First-principles data

GaIn2As2P (space group #8) was studied in AK13, where its electron band mass equals 0.08 m₀.
Within r2SCAN, Sn6SiS4O4 (space group #216) (remark: doubtful: it includes the strain energy of another functional's geometry) is found to have a formation enthalpy of -0.98 eV per atom.
Al6P5As (space group C222) (+2.4% uniaxial strain along [010]) was studied in HSE06, where its calculated band gap equals 2.12 eV.
Within r2SCAN, Cd2GeSiAs4 (space group I-4) (at 3 GPa) is found to have a volume per atom of 23.6 Å^3/atom.
InScN2 (space group #166) (+1.5% biaxial strain in the (0001) plane, other dimensions held) was studied in PET-OMAD-S (machine-learned potential), where its energy difference ΔE with respect to the unstrained lattice equals 7.473 meV/atom and its average in-plane stress (σ_xx + σ_yy)/2 (tensile > 0) equals 6.532 GPa.
Within PBEsol, InCu2LaO4 (space group #164) (+3% biaxial strain in the (0001) plane, other dimensions held) is found to have a frequency of the lowest Γ-point optical mode (negative values denote imaginary frequencies) of 35.58 cm-1.
chalcostibite CuSbS2 (space group #62) (-2.4% biaxial strain in the (100) plane) was studied in r2SCAN, where its energy difference ΔE with respect to the unstrained lattice equals 8.977 meV/atom and its average in-plane stress (σ_xx + σ_yy)/2 (tensile > 0) equals -3.016 GPa.
YSc2S3 (space group P-3m1) was studied in r2SCAN, where its frequency of the lowest Γ-point optical mode (negative values denote imaginary frequencies) equals 131.5 cm-1.
Within LDA, Al2Ir (space group #189) is found to have a calculated band gap of 0.00 eV.
Al3RhZr3Ge2 (space group #189) was studied in PBEsol, where its formation enthalpy equals -0.79 eV per atom.
Al3Cu2Y (space group #191) was studied in HSE06 (remark: without LO-TO splitting), where its highest-frequency Γ mode without LO–TO splitting equals 459 cm-1.
KAuH2 (space group R-3m) was studied in r2SCAN+D3(BJ), where its calculated band gap equals 3.36 eV.
Measurements on Ca2SiO4 (phase not stated) find a formation enthalpy of -538 kcal/mol (298 K). Within HSE06, Ca2SiO4 (space group #70) is found to have a formation enthalpy of -3.15 eV per atom.
Within r2SCAN, MgSr2Se3 (space group #164) is found to have a volume per atom of 27.2 Å^3/atom.
GaAu2Mn (space group #225) was studied in rSCAN (remark: doubtful: it includes the strain energy of another functional's geometry), where its formation enthalpy equals -0.23 eV per atom.
Within SG4, Zr2P2O (space group #12) is found to have a density of states N(E) averaged over approximately E_F ± 0.2 eV of 0.179 states/eV per atom.